First-principles data

According to r²SCAN+rVV10, BaSrAuN (space group Cmcm) has a 1D u_rms(Ba) at 298 K of 0.111 Å, a 1D u_rms(Sr) at 298 K of 0.099 Å, a 1D u_rms(Au) at 298 K of 0.151 Å and a 1D u_rms(N) at 298 K of 0.112 Å.
According to r²SCAN+U, Na1.5Li1.5FeF6 fluoride garnet has a specific heat at constant volume at 298 K of 0.964 J g⁻¹ K⁻¹.